Computed values

| Crystal | Space group | System | Theory | Remark | Formation enthalpy [eV] |
|---|---|---|---|---|---|
| Zr4CO | Pnc2 | neutral O interstitial, 24-atom cell, from the pure elements | MS-PBEl | doubtful: it includes the strain energy of another functional's geometry | -5.0 |